crystal	symmetry	case	theory	result
Mg3YRhNi7	Cm	Ca substituting for Mg (next to 1 Mg, 9 Ni, 3 Rh and 3 Y), 1 in 9	DFT-r2SCAN	substitution energy 0.10 eV
BaIrNiSi2	I-4m2	(100) slab, 8.0 Å thick layer	DFT-HSE06	work function 3.20 eV